First-principles data

| compound | symmetry | functional | result |
|---|---|---|---|
| ZnHfS3 | Cmc21 | r2SCAN+rVV10 | mass density 5.27 g/cc; decomposition energy (negative if stable) 108 meV atom⁻¹; crystal binding energy relative to isolated atoms 4.88 eV per atom |
| Cs2TaO3F | P1 | r2SCAN+rVV10 | mass density 6.66 g/cc; decomposition energy (negative if stable) 113 meV atom⁻¹; crystal binding energy relative to isolated atoms 5.55 eV per atom |
| Ni3ZnGaSi | P-6m2 | r2SCAN | net magnetic moment μ 0.00 μ_B/atom |
| RhZn2 | I4/mmm | r2SCAN | net magnetic moment μ 0.00 μ_B/atom |